When a substitutional Cu dopant in diamond cubic silicon (ground-state configuration in each charge state) is calculated with hybrid DFT (HSE06) (remark: the spin is unsure; it may have changed its form), the transition level above the valence band top at +1% strain under uniaxial stress along [110] in the most favourable orientation (+1/0) is 0.100 eV.
We ran hybrid DFT (HSE06) on Sb on C's site in C in Fd-3m (in its lowest form at each charge) (remark: it may have changed its form) and found that its transition level above the valence band top at +1% strain under uniaxial stress along [110] in the most favourable orientation (+1/0) is 4.915 eV.